Calculated properties

dimerized Si(100) slab (2×1 reconstruction, one terminal F per dimer atom), band of the Si-F stretch of F bonded to Si (8 modes per cell), simulation cell of 1.2 nm² by GGA-PBEsol (remark: not checked against measurements) => IR band intensity per simulation cell (electric field along the surface normal) 250 km/mol